First-principles data

| crystal | space group | case | method | remark | result |
|---|---|---|---|---|---|
| monoclinic CdMgO$_{3}$Zn | P2$_{1}$, No. 4 | +3% isotropic strain within the (001) plane | r²SCAN | - | strain energy 6.269 meV/atom; mean in-plane normal stress in the tension-positive convention 2.188 GPa |
| trigonal ordered In$_{0.75}$Ga$_{0.25}$N | P3m1, No. 156 | -0.5% isotropic strain within the (0001) plane | GFN1-xTB (tight binding) | - | strain energy 0.359 meV/atom; mean in-plane normal stress in the tension-positive convention -0.720 GPa |
| Sr2TiHfO6 | Amm2 | +2% biaxial strain in the (001) plane, other dimensions held | PET-OMAD-S+D3(BJ) (machine-learned potential) | - | strain energy 11.86 meV/atom; mean in-plane normal stress in the tension-positive convention 7.145 GPa |
| ScInN2 | Cm | -0.75% uniaxial strain along [010] | BLYP | - | strain energy 0.574 meV/atom; tension-positive uniaxial stress -2.079 GPa |
| tetragonal ordered Sc$_{0.8}$In$_{0.2}$N | I4/m, No. 87 | -1% isotropic strain within the (001) plane | PET-OMat-S+D3(BJ) (machine-learned potential) | - | strain energy 3.093 meV/atom; mean in-plane normal stress in the tension-positive convention -4.432 GPa |
| dolomite-type C$_{2}$CdMgO$_{6}$ | - | under +5.4% shear between [1-100] and [0001] | GGA-PBE | - | strain energy 3.651 meV/atom; shear stress σ$_{s}$ 2.010 GPa |
| rhombohedral CdHgSeTe | R3m, No. 160 | uniaxial strain ε = -0.5% along [0001] | Stillinger-Weber (force field) | - | strain energy 0.138 meV/atom; tension-positive uniaxial stress -0.289 GPa |
| Br$_{6}$FeV | - | two-dimensional (2D) nanosheet, +0.8% in-plane biaxial strain | SevenNet-l3i5 (machine-learned potential) | not the ground state | strain energy 0.540 meV/atom; mean in-plane 2D stress (positive = tensile) 0.234 N/m |